First-principles data

r2SCAN meta-GGA gives Zn4Pt5Co (space group P4/mmm) (biaxially strained by +1% in the (001) plane, cell otherwise fixed) an electronic DOS in a window of about ±0.2 eV centered on the Fermi energy of 0.329 states/eV per atom, a spin polarisation in the vicinity of the Fermi level of -31.01 %, a largest on-site spin moment of 2.260 μB, a strain energy of 3.854 meV/atom and a mean in-plane stress (negative in compression) of 4.292 GPa.

r2SCAN meta-GGA predicts that B20 MnSi has an electronic DOS in a window of about ±0.2 eV centered on the Fermi energy of 0.275 states/eV per atom, a spin polarisation in the vicinity of the Fermi level of -48.30 % and a largest on-site spin moment of 2.237 μB. When it is measured, the ordered moment is 0.4 μB (B20, for Mn, approximate, low-temperature helical phase).

PBEsol+SOC gives CuTa (space group Pm-3m) an electronic DOS in a window of about ±0.2 eV centered on the Fermi energy of 0.470 states/eV per atom.

r2SCAN-L gives CuZrMg2 (space group I4/mmm) an electronic DOS in a window of about ±0.2 eV centered on the Fermi energy of 0.496 states/eV per atom.

WC predicts that RuIr (space group P-3m1) (-1% biaxial strain in the (0001) plane) (remark: doubtful: the average over energy may be far from the value at the Fermi level itself, and can even change the other way) has an electronic DOS in a window of about ±0.2 eV centered on the Fermi energy of 0.886 states/eV per atom.

HSE06 hybrid DFT predicts that InCuPd2 (space group P4/mmm) ((110) biaxial strain, ε = -2%) has an electronic DOS in a window of about ±0.2 eV centered on the Fermi energy of 0.167 states/eV per atom and an average Fermi velocity of 7.043 10⁵ m/s.

GGA-PBEsol gives Pb2Ta5C3 (space group R-3m) (cell parameters taken from Ta5Al2C3) an electronic DOS in a window of about ±0.2 eV centered on the Fermi energy of 0.388 states/eV per atom.

DFT-LDA gives CrB-type VB (space group Cmcm) (-2.25% uniaxial strain along [100], other dimensions held) an electronic DOS in a window of about ±0.2 eV centered on the Fermi energy of 0.306 states/eV per atom and an average Fermi velocity of 4.162 10⁵ m/s.

GGA-PBEsol gives V3ZrC2N2 (space group P-6m2) an electronic DOS in a window of about ±0.2 eV centered on the Fermi energy of 0.712 states/eV per atom, a spin polarisation in the vicinity of the Fermi level of 31.70 % and a largest on-site spin moment of 0.452 μB.

LAK gives W2Si3Ge (space group Amm2) an electronic DOS in a window of about ±0.2 eV centered on the Fermi energy of 0.072 states/eV per atom.

GGA-PBEsol gives Cu4MgP2 (space group R-3m) (-2% strain applied along the [11-20] axis) an electronic DOS in a window of about ±0.2 eV centered on the Fermi energy of 0.154 states/eV per atom, a strain energy of 1.079 meV/atom and a σ (uniaxial, tension positive) of -0.673 GPa.

GGA-PBEsol gives Au3Pd2La2 (space group C2/m) (biaxially strained by +1.5% in the (010) plane, cell otherwise fixed) an electronic DOS in a window of about ±0.2 eV centered on the Fermi energy of 0.453 states/eV per atom, a strain energy of 6.321 meV/atom and a mean in-plane stress (negative in compression) of 3.163 GPa.

r2SCAN+SOC gives Ga2Pu (space group P6/mmm) an electronic DOS in a window of about ±0.2 eV centered on the Fermi energy of 1.078 states/eV per atom, a largest on-site spin moment of 5.080 μB and a largest absolute orbital contribution to an atom's magnetic moment of 1.286 μB.

rMS-RPBEl predicts that MoCrV2 (space group P4/mmm) has an electronic DOS in a window of about ±0.2 eV centered on the Fermi energy of 0.845 states/eV per atom and an average Fermi velocity of 5.147 10⁵ m/s.

AM05 predicts that NiCoNb2Si2 (space group R-3m) has an electronic DOS in a window of about ±0.2 eV centered on the Fermi energy of 0.968 states/eV per atom.

r2SCAN+SOC predicts that ZrVMoGa4 (space group I-4m2) has an electronic DOS in a window of about ±0.2 eV centered on the Fermi energy of 0.521 states/eV per atom.